An O atom (bonded to 2 In and 2 Zn; 2.70 Å from the defect) at an O vacancy holding one H (charge +1; as H on metal; the missing O was bonded to 2 In, 1 Ga and 1 Zn; nearest metals Zn at 2.1 Å, Ga at 2.2 Å, In at 2.6 Å, In at 2.7 Å and Ga at 3.3 Å) in amorphous InGaZnO4 of low density (4.75 g/cm³) was studied in HSE06 on r²SCAN geometries (remark: such values missed their lab check; a learned potential made the glass), where its ¹⁷O C_Q equals -3.30 MHz.

An O atom (bonded to 2 In and 2 Ga; 3.81 Å from the defect) at an O vacancy holding one H (charge +1; as H on metal; the missing O was bonded to 4 In; nearest metals In at 2.1 Å, In at 2.3 Å, In at 2.3 Å, In at 2.5 Å and Ga at 3.5 Å) in amorphous In-Ga-Zn oxide (In:Ga:Zn = 3:1:2) was studied in HSE06 on r²SCAN geometries (remark: such values missed their lab check; a learned potential made the glass), where its ¹⁷O C_Q equals 3.88 MHz.